DFT results

Compound, System, Theory, Remark, Result
cyclo[CCCHCHCHCHCHCH] adsorbed on Si-terminated IrSi(011) (axes b < a < c), -, RPBE//rev-vdW-DF2, the same calculation in rev-vdW-DF2 missed its lab check, formation energy (against CH4(g) and H2(g)) 12.30 eV
interstitial Cl in amorphous In-Zn oxide (In:Zn = 5:1), "at a site where it rests at charge -1 as a chloride ion, with Cl bonded to Zn at 2.41 Å, Zn at 2.42 Å, In at 2.83 Å, Fermi level at the conduction band minimum, against ½Cl2", r²SCAN, a learned potential made the glass; not checked against measurements; one site in one model, formation energy (charge -1) -0.93 eV